Computed values

[DFT-r2SCAN] amorphous In-Ga mixed oxide with a molar In-to-Ga ratio of 1:5, Ga atom (bonded to 5 O; 2.42 Å from the defect) at interstitial H (charge -1; as a hydroxyl; nearest metals Ga at 2.2 Å, Ga at 2.4 Å, In at 2.7 Å, In at 3.0 Å and Ga at 3.2 Å) (remark: such values missed their lab check; a learned potential made the glass; metals trap two of the electrons, and in HSE06 such forms are almost never as stable as charge +1; includes a lasting rearrangement of the glass; the sign means little, as η is near 1): ⁷¹Ga quadrupole coupling constant (C_Q) = 19.9 MHz, ηQ = 0.91